{"formula": "α-cristobalite SiO2(101) with 4.9 single silanols per nm²", "case": "band of the bend of CH bonded to two C and O (mixed with the umbrella of CH3 bonded to C; 6 modes per cell) at the reacting site after the step O-H* + Hf(OiPr)4 → O-Hf(OiPr)3* + iPrOH, 1.6 nm² cell", "xc": "r²SCAN+rVV10", "remark": "the product may have lower forms", "band composition (share of the assigned motion) [%]": 69}
{"formula": "β-phase Si₃N₄ (0001) surface with areal densities of 6.0 NH₂/nm² and 6.0 NH/nm²", "case": "band of the antisymmetric Si-N stretch of NH2 bonded to two Si (mixed with the bend of NH bonded to two Si; 2 modes per cell) at the reacting site after the step N-MoF5* + N2H4 → N-MoF4(NHNH2)* + HF (earlier: MoF6 binds at N-H and loses F as HF; one surface proton had also moved), cell area 1.5 nm²", "xc": "r²SCAN+rVV10", "remark": "the product may have lower forms; less sure, as it couples to atoms that were held", "band composition (share of the assigned motion) [%]": 39}
{"formula": "clean (111) surface of iridium", "case": "band of the rock of CH3 bonded to C (mixed with the twist of CH2 bonded to C and Ir; the 3rd highest in wavenumber of 3 such; one mode per cell) at the reacting site after the step ZnEt* → Zn* + Et* (earlier: ZnEt2 dissociates at its bond to Et), cell area 1.0 nm²", "xc": "r²SCAN+rVV10", "remark": "noisy force constants; the product may have lower forms", "band composition (share of the assigned motion) [%]": 49}
{"formula": "clean (0001) surface of ruthenium", "case": "band of the C-C stretch of CH bonded to two C and Ru (mixed with the bend of CH bonded to two C and Ru; the highest in wavenumber of 4 such; 2 modes per cell) at the reacting site after the step aniline → NHPh* + H* (aniline dissociates at a bond to H), cell area 1.0 nm²", "xc": "r²SCAN+rVV10", "remark": "the product may have lower forms", "band composition (share of the assigned motion) [%]": 54}
{"formula": "hydroxylated α-Al₂O₃(0001) surface with 15.3 bridging OH groups per nm²", "case": "band of the rock of CH2 bonded to C and Si (mixed with the Si-C stretch of CH2 bonded to C and Si; the lower in wavenumber of 2 such; one mode per cell) at the reacting site after the step O-H* + Si(nPr)Cl3 → O-Si(nPr)Cl2* + HCl, cell area 1.4 nm²", "xc": "r²SCAN+rVV10", "remark": "the product may have lower forms", "band composition (share of the assigned motion) [%]": 32}
{"formula": "clean (111) surface of rhodium", "case": "band of the scissor of CH2 bonded to C and Rh (mixed with the antisymmetric deformation of CH3 bonded to C; one mode per cell) at the reacting site after the step ZnEt2 → ZnEt* + Et*, cell area 1.0 nm²", "xc": "r²SCAN+rVV10", "remark": "the product may have lower forms", "band composition (share of the assigned motion) [%]": 53}
{"formula": "clean (110) surface of molybdenum", "case": "band of the rock of CH3 bonded to C (mixed with the C-C stretch of CH3 bonded to C; wag of CH2 bonded to C and three Mo; the 3rd highest in wavenumber of 5 such; one mode per cell) at the reacting site after the step ZnEt2 → ZnEt* + Et*, cell area 1.1 nm²", "xc": "r²SCAN+rVV10", "remark": "the product may have lower forms", "band composition (share of the assigned motion) [%]": 50}